First-principles data

r2SCAN run on cubic MgAl2O4 (magnesium aluminium oxide) (space group Fd-3m, cubic), spinel, [111] tension, all other stress components relaxed finished: distance between the Mg-O neighbours that the load stretches most (at 12.5% tensile strain) = 2.197 Å, distance between the Mg-O neighbours that the load stretches most (at 15% tensile strain) = 2.323 Å, distance between the Mg-O neighbours that the load stretches most (at 17.5% tensile strain) = 2.483 Å, distance between the Mg-O neighbours that the load stretches most (at 20% tensile strain) = 2.685 Å, distance between the Mg-O neighbours that the load stretches most (at 22.5% tensile strain) = 2.864 Å, distance between the Mg-O neighbours that the load stretches most (at 25% tensile strain) = 3.059 Å